At the r2SCAN level, rhombohedral Zr2Ti2CN3 (R3m, #160) (+2.4% axial strain in the [0001] direction) shows a density of states within about 0.2 eV of the Fermi level of 0.341 states/eV per atom, an energy relative to the unstrained cell of 7.559 meV/atom and a uniaxial stress, positive in tension of 9.400 GPa. According to LDA, trigonal PtRuF6 (P312, #149) has a density of states within about 0.2 eV of the Fermi level of 0.592 states/eV per atom and a largest spin moment on one atom of 0.109 μB. At the PBEsol level, monoclinic Sr2Ni2As2N (C2/m, #12) (+2% axial strain in the [001] direction) shows a density of states within about 0.2 eV of the Fermi level of 0.612 states/eV per atom, an energy relative to the unstrained cell of 2.428 meV/atom and a uniaxial stress, positive in tension of 2.037 GPa. At the PBEsol level, Cd4HgS5 (R-3m) shows a density of states within about 0.2 eV of the Fermi level of 0.262 states/eV per atom. At the r2SCAN+SOC level, URhGa5 (P4/mmm) shows a density of states within about 0.2 eV of the Fermi level of 0.648 states/eV per atom. According to r2SCAN, tetragonal Ti2Zr2O (P4/mmm, #123) (under biaxial strain of -1.6% in the (110) plane) has a density of states within about 0.2 eV of the Fermi level of 1.047 states/eV per atom, an energy relative to the unstrained cell of 7.220 meV/atom and a mean in-plane stress, positive in tension of -4.104 GPa. At the HSEsol level, rhombohedral Sn2Te3 (R-3m, #166) (with the lattice vectors of Pt2Te3) (remark: doubtful) shows a density of states within about 0.2 eV of the Fermi level of 0.295 states/eV per atom. At the LDA level, tetragonal CaLaSe2 (P4/mmm, #123) (under biaxial strain of -0.75% in the (001) plane) shows a density of states within about 0.2 eV of the Fermi level of 0.288 states/eV per atom, a mean Fermi velocity of 8.391 10⁵ m/s, an energy relative to the unstrained cell of 1.755 meV/atom and a mean in-plane stress, positive in tension of -1.475 GPa. At the HSE06 level, CuAl2-type dichromium boride shows a density of states within about 0.2 eV of the Fermi level of 0.374 states/eV per atom. According to r2SCAN, cubic MnFe7 (Fm-3m, #225) (remark: doubtful: the average over energy may be far from the value at the Fermi level itself, and can even change the other way) has a density of states within about 0.2 eV of the Fermi level of 0.739 states/eV per atom. According to r2SCAN, cubic ZrCu4Ga (F-43m, #216) has a density of states within about 0.2 eV of the Fermi level of 0.598 states/eV per atom, a shear modulus (Hill average) of 20.87 GPa, a Young's modulus (Hill average) of 59.78 GPa, an elastic constant C11 of 148.0 GPa, an elastic constant C12 of 145.1 GPa and an elastic constant C44 of 62.72 GPa. According to r2SCAN, orthorhombic CoPtGeSi (Pmc21, #26) has a density of states within about 0.2 eV of the Fermi level of 0.198 states/eV per atom.